First-principles data

* amorphous In-Ga-Zn oxide (In:Ga:Zn = 3:1:1), In atom (neighbours O at 2.02, 2.08, 2.08, 2.11 and 2.31 Å; nearest metal Ga at 3.05 Å; 4.03 Å from the defect) at an O vacancy (charge +1; the missing O was bonded to 2 In, 1 Ga and 1 Zn; nearest metals Ga at 1.6 Å, In at 2.2 Å, In at 2.3 Å, Zn at 2.6 Å and Ga at 3.2 Å): r²SCAN (remark: a learned potential made the glass; the structure isn't a minimum in HSE06; it may ionize in a larger cell; this form is never the stable one in HSE06) atomic s spin population ρs in the PAW sphere 0.003 electrons, on-site p spin magnetisation within the PAW radius 0.000 electrons, nd↑ − nd↓ in the atom's PAW sphere 0.000 electrons
* the gas-phase dissociative ionization e⁻ + MgCl(NHtBu) → MgCl⁺ + NHtBu + 2 e⁻: ωB97M-V//ωB97X-D3(BJ) (remark: not checked against measurements) thermochemical threshold at 0 K 10.97 eV
* a-In–Ga–Zn–O with cation ratio In:Ga:Zn = 2:1:1, O atom (bonded to 1 In, 2 Ga and 1 Zn; 3.51 Å from the defect) at interstitial H (charge +1; as a hydroxyl; nearest metals In at 2.6 Å, In at 2.7 Å, In at 2.7 Å, Zn at 2.8 Å and Ga at 3.2 Å): r²SCAN (remark: such values missed their lab check; a learned potential made the glass; the sign means little, as η is near 1) C_Q(¹⁷O) 2.58 MHz, asymmetry ηQ of the quadrupole coupling tensor 0.92
* adlayer of acac on Si-terminated MnP-type RhSi(011) (axes b < a < c), 1.58 nm² cell, acac: acetylacetonate: rev-vdW-DF2 (remark: the surface itself rearranges) work function of the adsorbate-covered surface at 5.1 per nm² 4.04 eV, average QTAIM (Bader) charge per adsorbate at 5.1 nm⁻² -0.87 e
* β-Si₃N₄(0001) with 6.0 NH₂/nm² and 6.0 NH/nm², band of the symmetric N-H stretch of weakly hydrogen-bonded NH2 bonded to Si (one mode per cell) at the reacting site after the step N-H* + SiMe2(NMe2)2 → N-SiMe(NMe2)2* + CH4, 1.5 nm² per periodic cell: r2SCAN+rVV10 (remark: such values missed their lab check in r2SCAN+rVV10; the product may have lower forms) harmonic vibrational frequency 3467 cm^-1, harmonic vibrational frequency upon H-to-D isotopic substitution 2506 cm^-1
* gas-phase reaction InCl3(CO) → InCl3 + CO: PBE0-D3(BJ) d(In-C) to the leaving ligand in the reactant 2.579 Å, total Wiberg-Mayer bond order to the dissociating ligand 0.33, relaxed force constant of the dissociating bond 25 N/m, net charge on the dissociating ligand in the undissociated reactant from Bader analysis 0.06 e, electronic dissociation energy to unrelaxed fragments 41 kJ mol⁻¹
* zinc-blende InP (space group F4̄3m), indium vacancy, charge -1, spin 1, about C2v symmetry, nucleus: P with 3 In at 2.52 to 2.53 Å, 3.99 Å from the atom with the most spin, mean of 2 alike: HSE06 (remark: a lower, rearranged state exists; the ground state is unsure; the isotropic part lacks core polarization) ³¹P Fermi contact hyperfine constant 64.9 MHz, axial hyperfine parameter b of phosphorus-31 (with A∥ = a + 2b) 6.68 MHz
* reaction Al(CH3CH(CH2)CH3)3* → Al(CH3CH(CH2)CH3)2* + CH3CH(CH2)CH3* on Al-terminated θ-CuAl2(001) precovered with 15.9 Al per nm², slab cell with a surface area of 1.83 nm²: harmonic transition-state theory on rev-vdW-DF2 (remark: this method missed its lab check on clean surfaces' barriers; the surface itself rearranges; no saddle was found on the path; may be too fast, as any rise to the separated fragments isn't counted) log10 of the reactive sticking coefficient at 300 °C 0.0
* free-standing h-BN monolayer with one B vacancy and one Br atom on its surface: HSE06-D3(BJ) on r2SCAN+rVV10 geometries (remark: r2SCAN+rVV10 missed the one such barrier measured; partly strain, at r2SCAN+rVV10's lattice constant) energy of the penetration transition state with respect to the isolated atom 0.37 eV, energy relative to ½ Br2 (at the transition state for passing through) 1.52 eV, energy relative to an adatom on the pristine sheet (at the transition state for passing through) 0.80 eV
* ScSi (space group Cmcm), silicon vacancy: r2SCAN + transition-state theory with r2SCAN vibrations (remark: this method missed its lab check on diffusion in compounds; a lower path may exist) log₁₀ of the defect's own diffusivity parallel to a (cm²/s, not multiplied by defect concentration) at 300 °C -34.9
* SiHF₃(ads) → SiHF₂(ads) + F(ads) on Si-terminated CoSi₂(111): r2SCAN+rVV10//rev-vdW-DF2 (remark: not checked against measurements) ΔE_rxn (species adsorbed separately) -0.43 eV
* wurtzite GaN (space group P6₃mc), lithium interstitial, lowest-energy structure taken separately for each charge: HSE06 (remark: not checked against measurements) relaxation volume of the defect with charge +1, electron chemical potential at the VBM 5.0 Å³, charge-state +1 relaxation volume, Fermi level pinned to the conduction band edge 11.1 Å³, formation energy shift per percent of tensile biaxial (001) strain, q = +1, at EF = EV -122 meV/%, ∂E_form/∂ε for [100] uniaxial loading with free lateral relaxation, tensile strain positive, charge +1, Fermi energy at the VBM -41 meV/%
* thiophene adsorbed on bare Mo(110), intact molecule, surface coverage 0.89 nm^-2: r2SCAN+rVV10 (remark: at best metastable, as a reacted form is lower in r2SCAN+rVV10) shortest S_ads–Mo_surf bond distance 2.46 Å, shortest C_ads–Mo_surf bond distance 2.15 Å, largest change in sulfur-carbon bond length on adsorption 0.146 Å, largest Δr(C–C) upon adsorption 0.103 Å, largest change in carbon-hydrogen bond length on adsorption 0.024 Å
* a single Mo adatom on one layer of pseudomorphic Pt on Ir(111): RPBE (remark: the same calculation in r2SCAN+rVV10 missed its lab check on metal adatoms; functionals disagree on its spin; the added element's arrangement is assumed) atomic adsorption energy with respect to the isolated atom (negative means binding) -2.965 eV
* plasma-free ALD of ruthenium on (0001)-oriented ruthenium (first pulse Ru(C₆H₆)(chd), second pulse H₂), doses: 10 Pa for 2 s then 100 Pa for 10 s, with 5 s purges, chd: 1,3-cyclohexadiene: a mean-field microkinetic model on rev-vdW-DF2 (worse than guessing on published processes) (remark: this model missed its lab check; the model has no sink for the precursor's carbon, so any that stays limits growth; no growth of Ru, with solid C favoured; that may be false, as this functional puts deposition too far uphill; a gap in growth may be false, as a full layer can jam in the model) net number of Ru atoms deposited per unit area per cycle at 200 °C 0.00 atoms/nm², net number of Ru atoms deposited per unit area per cycle at 300 °C 0.021 atoms/nm²
* free-standing (100) slab of monoclinic (P21/c) Hf₀.₅Zr₀.₅O₂ with 6 cation layers, 1 additional O incorporated as peroxide at each surface, cell area 27 Å², Hf and Zr on alternating atomic planes: r2SCAN+rVV10 (remark: not checked against measurements; rough) singlet-to-triplet excitation energy 3.4 eV
* ZnGaInO₄ (space group P2/m), defect pair of the gallium vacancy and silicon at the gallium position, Ga and Zn ordered in rows, charge -1, spin 1/2, about C1 symmetry, nucleus: Zn with 4 O at 1.97 to 2.00 Å, 2.0 Å from the atom with the most spin: r2SCAN on HSE06 geometries (remark: this charge is never the stable one; the isotropic part lacks core polarization) isotropic hyperfine coupling constant of ⁶⁷Zn -16.9 MHz, b(⁶⁷Zn) (hyperfine convention A∥ = a + 2b) -2.14 MHz
* amorphous In-Ga-Zn oxide (In:Ga:Zn = 2:2:1), O atom (bonded to 1 In and 2 Ga at 1.84 to 2.24 Å), defect-free, quenched sample 8: LAK on r2SCAN geometries (remark: such values missed their lab check; a learned potential made the glass) C_Q(¹⁷O) -4.40 MHz
* amorphous phase of Ga₂O₃, one He atom, saddle-point configuration at one amorphous cell's Ga5O5 ring bottleneck, nearest atom 1.7 Å from the center in the gas-free matrix, minimum penetrant–matrix distance He–O 1.98 Å: r2SCAN+rVV10 (remark: a learned potential made the glass) highest harmonic eigenfrequency of the guest with the glass immobilised 780 cm^-1, 2nd highest harmonic vibrational wavenumber of the guest in the rigid glass 430 cm^-1
* Ag3O (space group P-31m), r2SCAN structure: PBEsol (remark: it has a gap, or nearly one, in some functional, so may be no metal) G/A (ballistic) across (0001) 0.202 ×10¹⁵ S/m², G/A (ballistic) across (101̄0) 0.166 ×10¹⁵ S/m², G/A (ballistic) across (112̄0) 0.167 ×10¹⁵ S/m², G/A (ballistic) across (101̄1) 0.186 ×10¹⁵ S/m²
* alpha-quartz SiO₂ (space group P3₂21), phosphorus at the oxygen position, charge +1, spin 1, about C1 symmetry, nucleus: Si with 3 O at 1.59 Å and 1 P at 2.23 Å, 2.23 Å from the atom with the most spin: HSE06 (remark: the ground state is unsure) Voronoi atomic spin population ρ 0.053 electrons, s contribution to the site's PAW-sphere spin magnetisation 0.003 electrons, spin-up minus spin-down p occupation in the atom's PAW sphere 0.005 electrons, atomic d spin population ρd (PAW sphere) 0.007 electrons
* Cu diffusion along the Σ7 (321)[-111] symmetric tilt grain boundary in fcc Au: r²SCAN (remark: this method missed its lab check; may depend on the cell's width) activation energy difference relative to bulk diffusion, along the easiest direction -0.17 eV, effective boundary activation energy with segregation, Qgb + E_seg, minus the bulk activation energy (lowest-Q direction) -0.27 eV
* hydroxylated m-HfO₂(1̄11) with terminal and bridging OH coverages of 2.3 and 2.3 nm⁻², C atom (in C3H7Cl2Si; bonded to 3 H and C) of reacted Si(nPr)Cl3 (split into C3H7Cl2Si (on Hf and O) and Cl (on Hf)), adsorption density 0.76 nm⁻²: PBEsol ΔSCF on r2SCAN+rVV10 geometries (remark: not checked against measurements; other products may be lower) core-level C 1s binding-energy shift (relative to C bonded to 3 H and C in gaseous Si(nPr)Cl3) -1.30 eV
* tetragonal TiPbO₃, silicon at the titanium position: HSE06 (remark: a further charge may be stable) only thermodynamically stable charge state 0.00 e